[vdW-DF3-opt2] HCdOF(100) slab (space group Pmn2_1, No. 31), film 12.1 angstroms in thickness: E_vac − E_CBM = 4.60 eV
[r2SCAN+D3(BJ)] Ga11GeSe6S6 (space group P3, No. 143), pair in the far arrangement: shortest Ge–Ge distance = 4.833 Å
[DFT-HSE06] SrBa, thin film exposing the (001) face, thickness ≈ 10 Å, Eu substituted for the outermost Sr: net magnetic moment μ = 1.89 μB per atom
[rev-vdW-DF2] Sn3Mg4Ba2Sb (space group P-4m2, No. 115), Ge-on-Sb substitution (Ge_Sb), site fraction 1/4 (remark: doubtful): density of states N(E) averaged over approximately EF ± 0.4 eV = 0.250 states/eV per atom
[DFT-HSE06] Al9NiMo2 (space group P1, No. 1), neutral Al vacancy (V_Al) (site 4 of 5), 36-atom simulation cell: density of states N(E) averaged over approximately EF ± 0.4 eV = 0.337 states/eV per atom
[PET-OMAD-S (machine-learned potential)] RuZr4 (space group R-3m, No. 166): average volume per atom = 19.8 Å^3/atom
[r2SCAN+rVV10] Cd5MgSe2Te4 (space group P3m1, No. 156), Sb-on-Te substitution (Sb_Te) (site 3 of 4), site fraction 1/12 (remark: doubtful: it includes the strain energy of another functional's geometry): substitutional energy = 2.34 eV
[DFT-PBEsol] In3Tl5Te4 (space group P3m1, No. 156): ΔE_mix vs. P-3m1 In2Te and P-3m1 Tl2Te = 4.855 meV per atom
[PET-OMAD-S (machine-learned potential)] RhY2Si3 (space group P6_3/mmc, No. 194): formation energy from the elements = -1.00 eV per atom
[DFT-r2SCAN] NiAs-type CuSn (space group P6_3/mmc, No. 194), Pt-on-Sn substitution (Pt_Sn), site fraction 1/16: length of lattice vector a = 4.109 Å, c-axis lattice parameter = 5.011 Å, average bond length at the dopant site (6 nearest neighbors) = 2.633 Å, lattice volume change on a per-atom basis = -1.399 %
[DFT-r2SCAN] Al4Ag2Ni (space group I4mm, No. 107), neutral Al vacancy (V_Al) (next to 4 Ni), 35-atom simulation cell, with respect to the elemental phases (remark: doubtful): defect formation enthalpy ΔHf = 1.30 eV
[optB88-vdW] PtIrGe4, thin film exposing the (110) face, thickness ≈ 8 Å, Co substituted for the outermost Ir: density of states N(E) averaged over approximately EF ± 0.2 eV = 0.562 states/eV per atom